{"compound": "Au2PbP2 (gold lead phosphide)", "space_group": "Cmcm", "system": "(110) slab, 9.5 Å film", "method": "DFT (PBE)", "mean distance to the nearest neighbour [Å]": 2.427, "distance between the film's outermost nuclei [Å]": 8.534, "shortest distance between two atoms [Å]": 2.211}
{"compound": "CdCl2 (cadmium chloride)", "space_group": "P-4m2", "system": "two-dimensional crystal, 2 layers", "method": "r2SCAN+D3(BJ)", "mean distance to the nearest neighbour [Å]": 2.481}
{"compound": "PdGa2Al2Ge (palladium gallium aluminum germanide)", "space_group": "R3m", "system": "(11-20) slab, 8.6 Å film", "method": "DFT (PBEsol)", "mean distance to the nearest neighbour [Å]": 2.528, "distance between the film's outermost nuclei [Å]": 7.132, "shortest distance between two atoms [Å]": 2.484}
{"compound": "MgGeN2 (10-10) surface", "space_group": "R-3m", "system": "3.4 Å film", "method": "DFT (PBEsol)", "mean distance to the nearest neighbour [Å]": 1.976, "distance between the film's outermost nuclei [Å]": 3.298, "shortest distance between two atoms [Å]": 1.825}
{"compound": "HfNb2VC4", "space_group": "R3m", "system": "(11-20) surface, 7.9 Å film", "method": "DFT (PBE)", "mean distance to the nearest neighbour [Å]": 2.099, "distance between the film's outermost nuclei [Å]": 6.383, "shortest distance between two atoms [Å]": 1.932}
{"compound": "ZrSiSe", "space_group": "P4/nmm", "system": "(100) surface, 9.0 Å film", "method": "DFT (PBEsol)", "mean distance to the nearest neighbour [Å]": 2.637, "distance between the film's outermost nuclei [Å]": 7.498, "shortest distance between two atoms [Å]": 2.474}
{"compound": "TiMoSi2 (titanium molybdenum silicide)", "space_group": "P21/m", "system": "(010) slab, 9.9 Å film", "method": "DFT (PBEsol)", "mean distance to the nearest neighbour [Å]": 2.453, "distance between the film's outermost nuclei [Å]": 8.096, "shortest distance between two atoms [Å]": 2.384}
{"compound": "In3AsSb2 (100) surface", "space_group": "I-4m2", "system": "6.8 Å film", "method": "r2SCAN meta-GGA", "mean distance to the nearest neighbour [Å]": 2.745, "distance between the film's outermost nuclei [Å]": 5.196, "shortest distance between two atoms [Å]": 2.644}
{"compound": "Fe-Ru compound FeRu3", "space_group": "P63/mmc", "system": "(0001) slab, 6.2 Å film", "method": "DFT (PBEsol)", "remark": "doubtful", "mean distance to the nearest neighbour [Å]": 2.492, "distance between the film's outermost nuclei [Å]": 4.036, "shortest distance between two atoms [Å]": 2.461}
{"compound": "CoPdSi2 (cobalt palladium silicide)", "space_group": "P21", "system": "(001) slab, 4.6 Å film", "method": "DFT (PBEsol)", "mean distance to the nearest neighbour [Å]": 2.326, "distance between the film's outermost nuclei [Å]": 2.943, "shortest distance between two atoms [Å]": 2.287}
{"compound": "NaBiS2", "space_group": "Fdd2", "system": "(010) surface, 8.7 Å film", "method": "DFT (PBEsol)", "mean distance to the nearest neighbour [Å]": 2.671, "distance between the film's outermost nuclei [Å]": 5.958, "shortest distance between two atoms [Å]": 2.524}
{"compound": "NaSbO2", "space_group": "C2/c", "system": "(001) surface, 4.4 Å film", "method": "r2SCAN meta-GGA", "mean distance to the nearest neighbour [Å]": 2.019, "distance between the film's outermost nuclei [Å]": 2.356, "shortest distance between two atoms [Å]": 1.893}
{"compound": "PtNiGe2 (platinum nickel germanide)", "space_group": "Pmn21", "system": "(100) slab, 7.2 Å film", "method": "r2SCAN meta-GGA", "mean distance to the nearest neighbour [Å]": 2.383, "distance between the film's outermost nuclei [Å]": 5.665, "shortest distance between two atoms [Å]": 2.303}
{"compound": "RbFe2Bi2", "space_group": "I4/mmm", "system": "(101) surface, 7.0 Å film", "method": "DFT (PBEsol)", "mean distance to the nearest neighbour [Å]": 2.710, "distance between the film's outermost nuclei [Å]": 5.967, "shortest distance between two atoms [Å]": 2.302}
{"compound": "Ru2Sb2TeS (001) surface", "space_group": "P21", "system": "6.0 Å film", "method": "DFT (PBE)", "mean distance to the nearest neighbour [Å]": 2.429, "distance between the film's outermost nuclei [Å]": 4.890, "shortest distance between two atoms [Å]": 2.220}
{"compound": "Tl2O (thallium oxide)", "space_group": "R-3m", "system": "two-dimensional crystal, 2 layers", "method": "PBE+D3(BJ)", "mean distance to the nearest neighbour [Å]": 2.557}